Simulation summary

Ge(110), with one H on each top Ge atom, after replacing 6.6 H per nm² by Cl, 1.36 nm² cell
functional: r²SCAN+rVV10
mean Bader charge (added Cl bonded to 1 Ge): -0.52 e
mean Cl-Ge bond length (added Cl bonded to 1 Ge): 2.158 Å

5.3 nm⁻² HCl adsorbed on β-Si3N4(0001) with 6.0 nm⁻² OH and 6.0 nm⁻² NH, lateral cell area of 1.50 nm²
functional: r²SCAN+rVV10
remark: a rebuilt layer, which a real surface needn't reach; the starting surface has a lower form
mean Bader charge (added Cl held by hydrogen bonds alone): -0.72 e

initially bare NbN(100), after replacing 1.3 N per nm² by 3 Cl each, lateral cell area of 0.78 nm²
functional: r²SCAN+rVV10
mean Bader charge (added Cl bonded to 1 Nb): -0.62 e
mean Cl-Nb bond length (added Cl bonded to 1 Nb): 2.380 Å

initially bare MgO(100), after replacing 5.7 O per nm² by S, 1.41 nm² cell
functional: r²SCAN+rVV10
remark: a rebuilt layer, which a real surface needn't reach
mean Bader charge (added S bonded to 4 Mg): -1.66 e
mean S-Mg bond length (added S bonded to 4 Mg): 2.438 Å

initially bare tetragonal SrTiO3(001), TiO2-ended, after adsorbing 2.5 HF per nm², 1.21 nm² cell
functional: r²SCAN+rVV10
remark: a rebuilt layer, which a real surface needn't reach
mean Bader charge (added F bonded to 2 Sr and 2 Ti): -0.81 e
mean F-Sr bond length (added F bonded to 2 Sr and 2 Ti): 2.536 Å
mean F-Ti bond length (added F bonded to 2 Sr and 2 Ti): 2.156 Å

Br-adsorbed Ru(10-10) (θ = 17.4 Br/nm², initially adsorbate-free surface), lateral cell area of 0.92 nm²
functional: r²SCAN+rVV10
remark: a lower structure may exist; a rebuilt layer, which a real surface needn't reach; its electronic state is in doubt; r2SCAN+rVV10's magnetism here may be an artefact
mean Bader charge (added Br bonded to 1 Ru): -0.32 e
mean Br-Ru bond length (added Br bonded to 1 Ru): 2.412 Å

AlN(0001), with three F for every four top Al atoms, after adsorbing 6.0 HF per nm², 1.00 nm² cell
functional: r²SCAN+rVV10
remark: a rebuilt layer, which a real surface needn't reach; the polar slab has an unscreened field
mean Bader charge (added H bonded to 1 N): 0.41 e
mean H-N bond length (added H bonded to 1 N): 1.023 Å

initially bare Ag(111), after adsorbing 4.6 N per nm², 0.86 nm² cell
functional: r²SCAN+rVV10
remark: a rebuilt layer, which a real surface needn't reach
mean Bader charge (added N bonded to 4 Ag): -0.98 e
mean N-Ag bond length (added N bonded to 4 Ag): 2.116 Å

initially bare Si(100), with buckled dimers (p(2×2)), after adsorbing 6.8 HBr per nm², 1.18 nm² cell
functional: r²SCAN+rVV10
remark: a rebuilt layer, which a real surface needn't reach
mean Bader charge (added H bonded to 1 Si): -0.66 e
mean H-Si bond length (added H bonded to 1 Si): 1.481 Å

4H-SiC(000-1), with one H on each top C atom, after adsorbing 1.0 HCl per nm², 0.98 nm² cell
functional: r²SCAN+rVV10
remark: a rebuilt layer, which a real surface needn't reach; on the hexagonally stacked one of this polytype's two terraces
mean Bader charge (added H bonded to 1 C): -0.05 e
mean H-C bond length (added H bonded to 1 C): 1.088 Å

initially bare α-MoO3(010), after adsorbing 7.0 HF per nm², 1.29 nm² cell
functional: r²SCAN+rVV10
remark: a rebuilt layer, which a real surface needn't reach; the slab may be too thin
mean Bader charge (added H bonded to 1 O): 0.66 e
mean H-O bond length (added H bonded to 1 O): 0.990 Å

OH/H-terminated GaN(10-10) (OH on every top Ga, H on every top N) with 8.1 HF nm⁻² adsorbed, lateral cell area of 0.99 nm²
functional: r²SCAN+rVV10
remark: a rebuilt layer, which a real surface needn't reach
mean Bader charge (added F bonded to 1 Ga): -0.79 e
mean F-Ga bond length (added F bonded to 1 Ga): 1.857 Å

TiSi2(C54)(001), rearranged from the bare surface, at 11.5 adsorbed Br per nm², lateral cell area of 1.57 nm²
functional: r²SCAN+rVV10
remark: a rebuilt layer, which a real surface needn't reach
mean Bader charge (added Br bonded to 2 Ti): -0.59 e
mean Br-Ti bond length (added Br bonded to 2 Ti): 2.589 Å

Ir(111), with a quarter layer of O in fcc hollows (2×2), after adsorbing 11.8 F per nm², 1.02 nm² cell
functional: r²SCAN+rVV10
remark: a rebuilt layer, which a real surface needn't reach; r2SCAN+rVV10's magnetism here may be an artefact
mean Bader charge (added F bonded to 1 Ir): -0.49 e
mean F-Ir bond length (added F bonded to 1 Ir): 1.886 Å

initially bare Mo(100), after adsorbing 2.5 Br per nm², 0.79 nm² cell
functional: r²SCAN+rVV10
remark: r2SCAN+rVV10's magnetism here may be an artefact
mean Bader charge (added Br bonded to 4 Mo): -0.63 e
mean Br-Mo bond length (added Br bonded to 4 Mo): 2.799 Å

Cl-covered In0.5Ga0.5As(110) at a coverage of 11.0 Cl atoms/nm², starting from the clean surface, lateral cell area of 1.46 nm²
functional: r²SCAN+rVV10
remark: a rebuilt layer, which a real surface needn't reach; the alloy is an ordered stand-in
mean Bader charge (added Cl bonded to 2 In, with at least one of those over 0.6 Å above it): -0.60 e
mean Cl-In bond length (added Cl bonded to 2 In, with at least one of those over 0.6 Å above it): 2.554 Å